{"compound": "alpha-Al2O3", "system": "chlorine–silicon defect pair (ClO–SiAl), charge state 0", "method": "r2SCAN", "remark": "such values missed their lab check, which had only other elements", "initial-state Al 2p binding-energy shift from the perfect crystal (one atom 2.6 Å from the defect's centre) [eV]": 0.30, "initial-state Al 2p binding-energy shift from the perfect crystal (one atom 2.8 Å from the defect's centre) [eV]": -0.29, "initial-state Al 2p binding-energy shift from the perfect crystal (one atom 3.2 Å from the defect's centre) [eV]": -0.14, "initial-state Al 2p binding-energy shift from the perfect crystal (one atom 3.5 Å from the defect's centre) [eV]": 0.09, "initial-state Al 2p binding-energy shift from the perfect crystal (one atom 3.7 Å from the defect's centre) [eV]": -0.18, "initial-state Al 2p binding-energy shift from the perfect crystal (one atom 4.0 Å from the defect's centre) [eV]": -0.38}